r2SCAN + spin-orbit coupling run on monoclinic intermetallic CrRh₂Pt₈ in C2/m finished: μ_orb of Cr (spins ∥ [−0.01 0 1]) = 0.118 μ_B, μ_orb of Rh (spins ∥ [−0.01 0 1]) = 0.009 μ_B, Rh orbital moment for magnetization along the b axis = 0.014 μ_B
r²SCAN run on tetragonal strontium nickel nitride (SrNiN) in P4/mmm finished: net magnetic moment μ = 0.00 μB per atom
r²SCAN run on cubic lanthanum iridium germanide (LaIrGe) in P2₁3, 193Ir Mössbauer effect finished: ΔEQ(Ir) = 4.74 mm/s, Vzz at the Ir nucleus = 30.7 ×10²¹ V/m², asymmetry parameter of the electric field gradient at Ir = 0.00
r2SCAN + spin-orbit coupling run on orthorhombic tungsten digermanide in Pnma, holes (remark: The undoped crystal's own electrons and holes change the coefficient by 10 μV/K or more up to 10²¹ per cm³ at 300 K, up to 10²¹ at 600 K and up to 10²¹ at 900 K, and the second set's often at heavier doping and lower temperature too. Those values hang on the overlap, and on giving electrons and holes the same relaxation time. HSE06 gives these bands no gap) finished: thermopower at 300 K for a doping level of 1e+18 cm⁻³ = 7 μV/K
HSE06 + spin-orbit coupling run on tetragonal Cu₃AsO₄ in I4̄2m, holes finished: thermopower at 300 K for a doping level of 1e+18 cm⁻³ = 735 μV/K, thermopower at 300 K for a doping level of 1e+19 cm⁻³ = 545 μV/K, thermopower at 300 K for a doping level of 1e+20 cm⁻³ = 350 μV/K, thermopower at 300 K for a doping level of 1e+21 cm⁻³ = 178 μV/K
r²SCAN run on orthorhombic barium gold germanide (Ba₃Au₂Ge₂) in Immm finished: Vzz at the Au nucleus = 31.4 ×10²¹ V/m², asymmetry parameter of the electric field gradient at Au = 0.46, magnitude of the Au quadrupole coupling constant = 416 MHz, maximum gold nuclear quadrupole resonance (NQR) frequency = 215 MHz
r2SCAN+rVV10 with HSE06 band edges run on Cmm2 V2MoO8(010) on Pnma Sb2S3(100) finished: valence band lineup (V₂MoO₈ measured from Sb₂S₃) = -1.68 eV, conduction band lineup (V₂MoO₈ measured from Sb₂S₃) = -1.52 eV
r2SCAN with HSE06 band edges run on BaY4Si5O17 in P21/m, La on Ba's site, in the growth that favours it most (remark: further charges may be stable) finished: formation energy in the +1 charge state with the Fermi level at the valence band maximum = -3.68 eV, formation energy in the 0 charge state with the Fermi level at the valence band maximum = 2.01 eV
G₀W₀@r2SCAN run on cubic iridium triantimonide in Im3̄, on the r2SCAN structure finished: calculated direct band gap = 0.51 eV
r²SCAN run on cubic intermetallic ZrFeRhGa in F4̄3m finished: density of states at the Fermi energy = 0.39 per eV per atom, unrenormalised electronic heat capacity coefficient = 3.72 mJ/(mol K²)
r2SCAN+rVV10 run on tetragonal strontium bismuth arsenide (Sr₅BiAs₂) in I4/mcm finished: nearest-neighbour Sr–As distance = 3.04 Å, nearest-neighbour Sr–Bi distance = 3.67 Å
r2SCAN+rVV10 run on triclinic BaAg₂GeTe₃Se in P1 finished: Ag RMS displacement per axis at 298 K = 0.258 Å, Ba RMS displacement per axis at 298 K = 0.136 Å, Ge RMS displacement per axis at 298 K = 0.119 Å, Te RMS displacement per axis at 298 K = 0.136 Å, Se RMS displacement per axis at 298 K = 0.139 Å